Ca3CuIn3Sn2 in P-62m by r2SCAN meta-GGA → permittivity at 633 nm (ε1) -8.9, permittivity at 633 nm (ε2) 29
CsLi2P in R-3m by r²SCAN+rVV10 → electron mass (in the ab plane) 0.40 m_e, electron mass (along c) 0.22 m_e
Cs2CuBr5 in I4mm by r²SCAN+rVV10 → mean Bader basin volume (Cs) 36.8 Å³, mean Bader basin volume (Cu) 12.8 Å³, mean Bader basin volume (Br) 36.1 Å³
HfNbSb in No. 62 by r2SCAN meta-GGA (remark: metallic, and in good metals electrons carry most of the heat) → bulk over shear modulus 2.20, longitudinal sound speed 4.75 km/s, transverse sound speed 2.53 km/s, mean sound speed 2.82 km/s, Debye temperature 307 K, minimum lattice thermal conductivity 0.73 W/(m K)
NH4NaS in No. 166 by r²SCAN+rVV10 shifted to the HSE06 gap → refractive index at 589 nm (across c) 1.82, refractive index at 589 nm (along c) 1.83
ZrNF in No. 166 by r2SCAN meta-GGA → hole mass (in the ab plane) 0.87 m_e
Y2MgIr4Ge3 in No. 115 by r2SCAN meta-GGA (remark: metallic, and in good metals electrons carry most of the heat) → bulk over shear modulus 3.37, longitudinal sound speed 4.48 km/s, transverse sound speed 2.07 km/s, mean sound speed 2.33 km/s, Debye temperature 264 K, minimum lattice thermal conductivity 0.70 W/(m K)
ThNBr in P4/nmm by r²SCAN+rVV10 → hole mass (in the ab plane) 0.78 m_e